When a (10-12)-oriented surface of TaMo3N6 (P63/mcm) is calculated with r²SCAN, the surface energy is 2.03 J/m^2.